Computed values

gas-phase dissociation GeHMe2Cl⁻ → GeHMeCl + CH3⁻
functional: ωB97M-V//ωB97X-D3(BJ)
remark: not checked against measurements; the ion is at best metastable; a dipole-bound anion wouldn't show in this basis
dissociation energy at 0 K: 3.17 eV